Li10BaLa4Al4SiO20 in Cm
functional: HSE06
ΔH$_{f}$: -2.82 eV atom⁻¹

HgBaK$_{2}$Te$_{2}$ in P$\bar{3}$m1, No. 164
functional: r2SCAN+rVV10
ΔH$_{f}$: -1.26 eV atom⁻¹